Simulation summary

compound  system  method  remark  highest harmonic wavenumber of H [cm-1]  Bader charge of H [e]
V_O + 1H defect complex in a-InGaZnO4 (270 K/ps quench)  charge q = -1, H threefold coordinated to Zn at 1.70, 1.73 and 2.21 Å, with its closest O 2.60 Å away  DFT-r2SCAN  a learned potential made the glass; this method's wavenumbers just missed their lab check  1536  -0.47